O6 Si2 Zr1 (#15), at 600 K / r2SCAN / lattice thermal conductivity (a): 3.8 W/(m K) / lattice thermal conductivity (b): 3.9 W/(m K) / lattice thermal conductivity (c): 6.0 W/(m K)
LaPdGa₆ intermetallic (#123) / r2SCAN (remark: without LO-TO splitting) / highest zone-center phonon: 253 cm⁻¹